DFT results

r²SCAN-L predicts that Ag2CdSe3SiTe (Cm) (at 1.5 GPa) has a hole mass (harmonic mean over directions) of 0.890 m_e.
WC gives F6MoNaRb (P312) a net moment of 0.22 μB per atom.
DFT (r2SCAN) gives AlAs4Ga6N3 (Imm2) a volume of 17.2 Å³ per atom.
DFT (r2SCAN) gives C3In3Sc (P6_3/mmc) a mean electron mass of 0.11 electron masses.
DFT (r2SCAN) gives Bi9S2Se4 (P-1) a volume of 31.3 Å³ per atom.
r²SCAN+SOC predicts that IrPtAg2Al4 (P4mm) (-1.5% uniaxial strain along [100]) has a density of states within about 0.2 eV of the Fermi level of 0.268 states/eV per atom, an energy relative to the unstrained cell of 1.696 meV/atom and a uniaxial stress, positive in tension of -2.301 GPa.
r²SCAN+SOC gives TiPt3Li2 (Cmmm) a theoretical band gap of 0.00 eV.
hybrid DFT (HSE06) gives Al2MgSiZn (I4mm) (+3% uniaxial strain along [110], other dimensions held) a theoretical band gap of 0.00 eV.
DFT-PBEsol gives Ag2O6PV (C2/m) (+2% biaxial strain in the (100) plane) a theoretical band gap of 1.34 eV.
DFT-PBEsol predicts that Na2O4U (Pbam) (+3% shear strain between [010] and [100]) has a lowest optical phonon at the zone centre (negative if imaginary) of 55.65 cm⁻¹, a mean electronic relative permittivity of 3.835 and a long-wavelength refractive index (mean over directions) of 1.958.
MGGAC gives PSb2Y3 (P-3m1) (+0.75% biaxial strain in the (0001) plane) a theoretical band gap of 0.00 eV.
hybrid DFT (HSE06) gives LaInS2 (R-3m) a mean electron mass of 1.15 electron masses.
DFT-PBEsol gives Sc5IrGa2 (I4/mmm) (on the lattice of Ti5IrGa2) an elastic constant C33 of 167.3 GPa, an elastic constant C44 of 89.20 GPa, a Poisson's ratio (Hill average) of 0.406, a longitudinal speed of sound in a polycrystal of 5.143 km/s, a transverse speed of sound in a polycrystal of 2.044 km/s and an elastic Debye temperature of 278.8 K.
DFT-PBEsol gives Co16FeMo (C2/m) a density of states within about 0.4 eV of the Fermi level of 1.246 states/eV per atom, a spin polarisation near the Fermi level of -43.37 % and a largest spin moment on one atom of 2.580 μB.
optPBE-vdW predicts that Ni5Ge (Cmme) (spins ferromagnetic) has a density of states within about 0.4 eV of the Fermi level of 1.376 states/eV per atom, a spin polarisation near the Fermi level of -11.55 % and a largest spin moment on one atom of 0.174 μB.
DFT (r2SCAN) predicts that BaCaNb2O6 (P4/mmm) has a volume of 13.3 Å³ per atom.